| compound | symmetry | system | functional | result |
|---|---|---|---|---|
| K8Ba4Y4Se11SI3Br | Pm | - | r2SCAN | formation energy -2.02 eV/atom |
| InHf6N4 | R-3m | - | PBEsol | bulk elastic modulus 198 GPa |
| Ti3Ru3AsP2 | P-62m | - | r²SCAN+rVV10 | volume 14.0 A^3/atom |
| InSbO4 | P21/c | temperature: 300, bands: hse06, carriers: electrons, doping: 19 | derived from HSE06 and from r²SCAN's bands fitted to HSE06's (with spin-orbit coupling) | calculated band gap with SOC 2.74 eV |